When GeTeS (P21/c, #14) is calculated with r2SCAN meta-GGA, the volume per atom is 31.4 Å³/atom. When Li2NiSi2 (P-3m1, #164) is calculated with DFT (PBEsol), the volume per atom is 14.1 Å³/atom. We ran r2SCAN+DMFT at 600 K with U = 5.3 eV and a fixed double counting, paramagnetic on Nb7Mn4Pd2 (C2/m, #12) (u: 5.3, double counting: fixed, bands: r2scan, kelvin: 600) and found that its gap in the paramagnetic DMFT spectral function is 0.0 eV, its max. long-lived local moment mz (DMFT, PM phase) is 1.40 μ_B and its maximum instantaneous local moment along a single axis (DMFT) is 2.43 μ_B. When a (21-2)-oriented surface of C2SO4F4 (P21/c, #14) is calculated with r2SCAN+rVV10, the surface formation energy is 0.12 J m-2. We ran r2SCAN meta-GGA on Y3NiHfN5 (C2/m, #12) and found that its calculated energy band gap is 0.77 eV. When V2MoSe6 (P63/mmc) is calculated with vdW-DF-cx, the volume per atom is 19.6 Å³/atom. When Ta2VMnFe2Sb3 (P3m1, #156) is calculated with r2SCAN meta-GGA, the G-modulus is 73 GPa and the Young's modulus is 186 GPa. We ran r2SCAN meta-GGA on MnCo3Ga8 (P4/mmm, #123) (remark: the magnetic order is undecided) and found that its highest magnetic moment on any atom is 2.73 μ_B, its Js is 0.00 T, its absolute DOS spin polarization at EF is 0.00 % and its lowest energy among non-FM spin configurations, referenced to FM is -3 meV per magnetic atom. We ran r2SCAN+rVV10 on Sc2SnSe5 (C2/m) and found that its volume per atom is 24.9 Å³/atom. We ran r2SCAN meta-GGA on maghrebite (MgAl2(AsO4)2(OH)2·8H2O) and found that its bulk modulus K is 57 GPa. When Cu2SiO3(SeO3) (P-1, #2) is calculated with r2SCAN+rVV10, the enthalpy of formation is -1.45 eV/atom. When FeIn2SiSe6 (C2/c, #15) is calculated with r2SCAN+rVV10, the D_calc is 4.83 g/cm^3, the energy above the convex hull of competing phases is 28 meV per atom and the cohesive energy Ec is 3.67 eV/atom.